Compound  Case  Functional  Remark  Segregation energy from the fifth atomic layer to the top atomic layer, with that site's H gone to the gas as ½ H2 (negative if favourable) [eV]
H-covered 4H-SiC(0001)  neutral N atom on Si's site, 0.98 nm² cell  rev-vdW-DF2//r2SCAN+rVV10  r2SCAN+rVV10 missed its lab check; the dopant has lost some of that site's bonds  -1.98